DFT results

formula, space group, case, measured, method, remark, result
La2ScAlO6, R-3, "+1.6% (0001) biaxial strain, out-of-plane dimension fixed", -, GGA-PBEsol, -, "directionally averaged hole effective mass (harmonic mean) 0.996 m0; strain energy 7.730 meV atom⁻¹; average in-plane normal stress (+ tensile, − compressive) 6.676 GPa"
FeSb, P63/mmc, spins ferromagnetic, FeSb (P63/mmc): formation enthalpy = -10 kJ/mol, GGA-PBE, -, formation energy from the elements 0.02 eV/atom
ordered W0.75Mo0.25S0.75Se1.25, P3m1, uniaxial strain ∥ [11-20]: -2%, -, SevenNet-l3i5+D3(BJ) (machine-learned potential), -, strain energy 3.213 meV atom⁻¹; longitudinal stress in uniaxial tension (+) or compression (−) -2.714 GPa
Hf3Co3Ge2Si, P-6, -, -, MACE-MPA-0 (machine-learned potential), -, C44 128.9 GPa
Bi2Te3, -, sheet, -, GGA-PBE, -, EA 4.50 eV
FeNi3Si8, Cmmm, -, -, GGA-PBEsol, -, formation energy from the elements -0.50 eV/atom
SiO2, P6322, "+1.5% (11-20) biaxial strain, out-of-plane dimension fixed", -, GGA-PBE, doubtful, directionally averaged hole effective mass (harmonic mean) 1.737 m0
Ni3Co3Al2, P-6m2, lattice fixed to that of Ir3Co3Al2, -, vdW-DF2, -, mean density of states in a window of roughly ±0.2 eV centred on EF 1.605 states/eV per atom; electron spin polarization in an energy window around EF -70.90 %; max. atomic spin moment ms 1.454 μ_B